Crystal	Symmetry	System	Functional	Remark	Result
rhombohedral NiCu$_6$	R$\bar{3}$	-	GFN1-xTB (tight binding)	-	bulk modulus 75 GPa
monoclinic ordered GeS$_{0.25}$Se$_{0.75}$	Pm	-1% axial strain in the [010] direction	DFT-LDA	doubtful: it relaxed to a cell whose proportions differ from the given one's by over 8%	orientationally averaged effective hole mass (harmonic average) 0.387 mₑ; E(ε) − E(0) 0.448 meV atom⁻¹; uniaxial stress (tension positive) -0.659 GPa